Simulation summary

| Formula | Symmetry | Case | Method | Remark | Result | experimental value |
|---|---|---|---|---|---|---|
| Ni6GaAl5 | No. 65 | - | hybrid DFT (HSE06) | - | theoretical bandgap energy 0.00 eV | - |
| HfTi3CN2 | P1 | -1.6% uniaxial strain along [100] | DFT (r2SCAN) | - | electronic DOS in a window of about ±0.4 eV centered on the Fermi energy 0.329 states/eV per atom; energy relative to the unstrained structure 3.122 meV per atom; uniaxial tensile stress (negative in compression) -5.458 GPa | - |
| YLuTi2O7 | No. 5 | - | DFT (r2SCAN) | - | E_f -3.65 eV atom⁻¹ | - |
| Ni2AgAl5 | No. 3 | - | DFT (PBEsol) | - | theoretical bandgap energy 0.00 eV | - |
| Y2ScGaN4 | No. 47 | - | hybrid DFT (HSE06) | - | theoretical smallest valence-to-conduction band gap at the same k-point 1.544 eV | - |
| La6As2P3Te | No. 12 | - | DFT (r2SCAN) | - | lowest optical-branch frequency at the BZ center (negative for an imaginary mode) 62.88 cm⁻¹ | - |
| 87R-SiC | - | - | HLE16 | - | theoretical smallest valence-to-conduction band gap at the same k-point 3.818 eV | SiC (3C, F-43m): smallest direct gap = 6.0 eV (298 K) |
| TaMoCo4Al2 | P4/mmm | +0.75% biaxial strain in the (001) plane | EAM (force field) | - | average volume per atom 13.7 Å³ per atom | - |
| Ru2Pt7 | No. 162 | - | hybrid DFT (HSE06) | - | E_f 0.03 eV atom⁻¹ | - |
| Hf4TiMo | No. 38 | - | optB88-vdW | - | electronic DOS in a window of about ±0.2 eV centered on the Fermi energy 1.201 states/eV per atom | - |
| Hf2SnS2Se4 | No. 156 | 2 GPa | rev-vdW-DF2 | doubtful: the gap is so narrow that the bands may be inverted | electron effective mass 0.40 m₀ | - |
| Rh3Ru5 | No. 10 | 2 GPa | DFT (PBEsol) | - | electronic DOS in a window of about ±0.2 eV centered on the Fermi energy 0.963 states/eV per atom | - |
| Sc2AuTl | No. 123 | - | DFT (PBEsol) | without LO-TO splitting | ω_max(Γ) 225 cm⁻¹ | - |
| Hf4RuAg3 | No. 123 | - | vdW-DF2 | - | E_f -0.10 eV atom⁻¹ | - |
| CuAl3As2Te2 | P-4m2 | - | hybrid DFT (HSE06) | - | electron effective mass 0.39 m₀ | - |
| Si6CSn4Ge | No. 1 | 2 GPa | PET-OMAD-S (machine-learned potential) | - | average volume per atom 21.6 Å³ per atom | - |